When C_i near the SiO2/4H-SiC interface, polar (0001) and (000-1) faces (0.5 Å into the 4H-SiC from interface 1, the Si face, (0001), of 4H-SiC against SiO2, bonded to 2 C + 1 Si at charge +2, bonded to 1 C + 3 Si at charge -2) is calculated with HSE (remark: one site in one model; its depth differs with its charge), the integrated spin density in charge state -2 is 0.00 Bohr magnetons, the closest-neighbor bond length of the C atom, to another C, charge state -2 is 1.569 Å and the q_IAO(C), charge state -2 is -0.98 e.